compound & symmetry & functional & volume-normalised absorption cross-section of a small spherical particle in water over 400–700 nm [μm²/μm³] & volume-normalised absorption cross-section of a small spherical particle in water over 700–1350 nm [μm²/μm³] \\
\hline
PtCu$_2$Au$_6$ & #12 & r2SCAN & 24 & 4.3 \\
La$_5$IrS$_4$ & #139 & r2SCAN+rVV10 & 21 & 16 \\
Ag$_2$PbPdBr$_8$ & #10 & r2SCAN+rVV10 & 22 & 11 \\
Ti4Ga2AlGe5 & I-4m2 & r2SCAN & 10 & 4.7 \\
La$_5$Ni$_2$Te & #140 & r2SCAN & 21 & 5.9 \\
MgPd$_4$Pt$_2$ & #12 & r2SCAN & 15 & 2.9 \\
Ca$_6$MgAg$_5$ & #10 & r2SCAN & 46 & 7.0 \\
Pd$_8$In$_2$Sn & #12 & r2SCAN & 22 & 5.9 \\